DFT results

Calculations on CaSc2I6 (space group P312) with r²SCAN+rVV10 yield a calculated least direct gap of 0.38 eV.

With PBEsol, we obtain for Ta2Ru (space group P42/mnm) a formation energy of -0.3 eV per atom.